* RaIn2P2 (P63/mmc): r2SCAN+rVV10, without spin-orbit coupling, averaged at 300 K, over all directions mean hole effective mass mh* 0.121 m₀
* Sc2 Sr1 Te4 (Pnma): r2SCAN+rVV10, averaged at 300 K mean hole effective mass mh* 0.45 m₀
* In2 Mg1 S2 Se2 (R-3m): r2SCAN+rVV10, averaged at 300 K mean hole effective mass mh* 2.72 m₀
* Bi4 Mg1 O9 (P2/c): r2SCAN, averaged at 300 K, over all directions mean hole effective mass mh* 2.67 m₀
* BaWN3 (P21/c): r2SCAN, averaged at 300 K, over all directions mean hole effective mass mh* 1.33 m₀
* Ba1 Cd1 S2 (Pnma): r2SCAN, averaged at 300 K, over all directions mean hole effective mass mh* 1.10 m₀
* As2 Cd1 Ge1 Rb1 (P-1): r2SCAN+rVV10, averaged at 300 K mean hole effective mass mh* 0.92 m₀
* Ag2 O4 Si1 Zn1 (Pc): r2SCAN, without spin-orbit coupling, averaged at 300 K, over all directions mean hole effective mass mh* 4.82 m₀
* Rb2AgNbSe4 (Fddd): r2SCAN, without spin-orbit coupling, averaged at 300 K, over all directions mean hole effective mass mh* 1.55 m₀
* olivine-type Cd2GeO4 (Pnma): r2SCAN+rVV10, averaged at 300 K mean hole effective mass mh* 2.26 m₀
* Ga5 O12 Sc3 (Ia-3d): r2SCAN, averaged at 300 K, over all directions mean hole effective mass mh* 4.74 m₀
* O3 Pd1 Sr2 (Immm): r2SCAN+rVV10, averaged at 300 K mean hole effective mass mh* 1.73 m₀
* monoclinic Lu2O3: r2SCAN, averaged at 300 K, over all directions mean hole effective mass mh* 2.88 m₀
* AgZnInSe3 (Cm): r2SCAN+rVV10, without spin-orbit coupling, averaged at 300 K, over all directions mean hole effective mass mh* 0.66 m₀
* cubic perovskite BaSiO3: r2SCAN, averaged at 300 K, over all directions mean hole effective mass mh* 1.67 m₀
* F6 Sn1 Zr1 (Cmme): r2SCAN+rVV10, averaged at 300 K mean hole effective mass mh* 1.73 m₀
* Y3Ga5O12 (Ia-3d): r2SCAN, averaged at 300 K, over all directions mean hole effective mass mh* 5.76 m₀
* Al1 Rb1 S3 (Cc): r2SCAN, averaged at 300 K, over all directions mean hole effective mass mh* 2.12 m₀